{"formula": "alpha-Al2O3", "sg": "R-3c", "case": "Hg on Al's site, charge 0, spin 1/2, about C1 symmetry, nucleus: O with 3 Al at 1.82 to 1.94 Å and 1 Hg at 2.08 Å, 3.0 Å from the atom with the most spin", "xc": "PBEsol on HSE06 geometries", "remark": "the sign means little, as η is near 1", "quadrupole coupling eQVzz/h of ¹⁷O [MHz]": -2.62}
{"formula": "HfZrO4", "sg": "Pc", "case": "Cr on Hf's site, polar orthorhombic phase, Hf and Zr in alternate (001) planes, charge -1, spin 3/2, about C1 symmetry, nucleus: O with 1 Cr at 2.05 Å, 1 Zr at 2.12 Å and 1 Hf at 2.13 Å, 2.05 Å from the atom with the most spin", "xc": "r²SCAN on HSE06 geometries", "remark": "the sign means little, as η is near 1", "quadrupole coupling eQVzz/h of ¹⁷O [MHz]": -2.37}
{"formula": "baddeleyite (ZrO2)", "case": "Hf substituting for Zr adjacent to an O self-interstitial, charge +1, spin 1/2, about C1 symmetry, nucleus: O with 1 O at 1.37 Å, 2 Zr at 2.19 to 2.58 Å and 1 Hf at 2.81 Å, part of the defect and with the most spin", "xc": "HSE06 hybrid DFT", "remark": "this charge is never the stable one; the sign means little, as η is near 1", "quadrupole coupling eQVzz/h of ¹⁷O [MHz]": 14.6, "field-gradient asymmetry η": 0.93}
{"formula": "α-quartz SiO2", "sg": "P3221", "case": "As on Si's site next to Hf on Si's site, charge 0, spin 1/2, about C1 symmetry, nucleus: O with 1 As at 1.72 Å and 1 Hf at 1.97 Å, 1.72 Å from the atom with the most spin", "xc": "r²SCAN on HSE06 geometries", "remark": "this charge is never the stable one", "quadrupole coupling eQVzz/h of ¹⁷O [MHz]": -6.26, "net spin on the atom (in its Voronoi cell) [electrons]": 0.025}
{"formula": "ferroelectric orthorhombic HfO2", "case": "C substituting for O adjacent to F substituting for O, charge 0, spin 1/2, on the O site with 3 Hf at a mean 2.10 Å and the O site with 4 Hf at a mean 2.18 Å, about C1 symmetry, nucleus: O with 3 Hf at 2.01 to 2.17 Å, 2.82 Å from the atom with the most spin", "xc": "r²SCAN on HSE06 geometries", "remark": "this charge is never the stable one; the electron may be partly the host's own", "quadrupole coupling eQVzz/h of ¹⁷O [MHz]": 1.66, "net spin on the atom (in its Voronoi cell) [electrons]": 0.019}
{"formula": "HfSiO4", "sg": "#141", "case": "F substituting for O adjacent to Ti substituting for Hf, charge -1, spin 1, about Cs symmetry, nucleus: O with 1 Si at 1.60 Å, 1 Hf at 2.17 Å and 1 Ti at 2.19 Å, 2.19 Å from the atom with the most spin, mean of 2 alike", "xc": "r²SCAN on HSE06 geometries", "quadrupole coupling eQVzz/h of ¹⁷O [MHz]": -2.58, "net spin on the atom (in its Voronoi cell) [electrons]": 0.024}
{"formula": "monoclinic Ga2O3", "case": "Li substituting for Ga adjacent to interstitial H, charge 0, spin 1/2, on the Ga site with 4 O at a mean 1.84 Å, about C1 symmetry, nucleus: O with 3 Ga at 1.85 to 2.00 Å, 2.5 Å from the atom with the most spin", "xc": "r²SCAN on HSE06 geometries", "quadrupole coupling eQVzz/h of ¹⁷O [MHz]": 2.55, "net spin on the atom (in its Voronoi cell) [electrons]": 0.170}
{"formula": "rocksalt MgO", "case": "B substituting for Mg adjacent to the O vacancy, charge +2, spin 1/2, about Cs symmetry, nucleus: O with 6 Mg at 2.06 to 2.17 Å, 3.67 Å from the atom with the most spin, mean of 2 alike", "xc": "r²SCAN on HSE06 geometries", "quadrupole coupling eQVzz/h of ¹⁷O [MHz]": -0.67, "net spin on the atom (in its Voronoi cell) [electrons]": 0.020}
{"formula": "anatase TiO2", "sg": "#141", "case": "N substituting for O adjacent to Y substituting for Ti, charge +1, spin 1/2, about Cs symmetry, nucleus: O with 3 Ti at 1.91 to 1.99 Å, 2.7 Å from the atom with the most spin, mean of 2 alike", "xc": "r²SCAN on HSE06 geometries", "remark": "the sign means little, as η is near 1", "quadrupole coupling eQVzz/h of ¹⁷O [MHz]": -0.77}